Calculated properties

1. AlGeTc (I4/mmm, tetragonal): DFT (r2SCAN) lowest antisite pair formation energy -0.71 eV
2. CdCu2Se3SiTe (Cm, monoclinic): hybrid DFT (HSE06) lowest antisite pair formation energy 0.34 eV
3. SrRhBi (Pnma), elements: metals: DFT (r2SCAN) (remark: another defect is cheaper) lowest antisite pair formation energy 1.77 eV
4. iron ditelluride (Pa-3, cubic): DFT (r2SCAN) (remark: another defect is cheaper) lowest antisite pair formation energy 3.32 eV
5. CaNd2Te4 (I-42d, tetragonal): r2SCAN+rVV10 lowest antisite pair formation energy 0.05 eV
6. cubic Laves phase LaAl2 (Fd-3m): DFT (r2SCAN) lowest antisite pair formation energy 3.50 eV
7. AlGeTe3 (P-31m, trigonal): DFT (r2SCAN) lowest antisite pair formation energy 1.05 eV
8. lithium nickel vanadate (Imma, orthorhombic): r2SCAN+U lowest antisite pair formation energy 0.14 eV
9. lithium zinc arsenide (P4/nmm, tetragonal), elements: metals: DFT (r2SCAN) lowest antisite pair formation energy 0.55 eV
10. Fe3PdN (Pm-3m): DFT (r2SCAN) lowest antisite pair formation energy 1.03 eV
11. Mn2RhTe6 (P21/c), elements: metals: DFT (r2SCAN) lowest antisite pair formation energy -0.08 eV
12. Bi2FeZr6 (P-62m, hexagonal): DFT (r2SCAN) lowest antisite pair formation energy 1.28 eV